First-principles data

Task: estimate the r2SCAN meta-GGA result for GaAl3PAs3 in Amm2 (+3% biaxial strain in the (001) plane).
Answer: strain-induced change in total energy 14.69 meV per atom and average of the two in-plane principal stresses (tension taken as positive) 3.435 GPa